ZnGaAlO4 [Imma], Li on Zn's site, in the growth that favours it most by r2SCAN with HSE06 band edges (remark: further charges may be stable) => formation energy for E_F in the middle of the band gap 0.58 eV
AlBa₂SbSe₅ [Cmc2₁, #36], missing Al atom, Δμ at the growth limit of lowest defect ΔH_f by r2SCAN+rVV10 with HSE06 band edges (remark: further charges may be stable) => formation energy for E_F in the middle of the band gap 0.31 eV